Computed values

Within rev-vdW-DF2, RuO(PhEt) adsorbed on Ru(0001) (PhEt: ethylbenzene) is found to have a shortest bond from adsorbate Ru to surface Ru of 2.62 Å, a shortest O–Ru bond length between adsorbate and surface of 2.03 Å, a longest carbon-carbon bond length in the adsorbate of 1.53 Å, a length of the longest Ru-C bond within the adsorbed species of 2.25 Å and an internal Ru-O bond length of the adsorbate of 2.03 Å.